Within B3LYP-D4/C-PCM with 12 explicit outer waters, aqueous-phase [Ga(NH3)2(H2O)4]3+ (octahedral coordination, spin singlet) is found to have an average Ga–N distance for coordinated ammonia of 2.050 Å, a mean Ga–O(water) bond distance of 2.031 Å, a number of H-bonds donated by the solute to the outer waters of 11 and a number of hydrogen bonds donated to the solute by outer-shell water molecules of 2.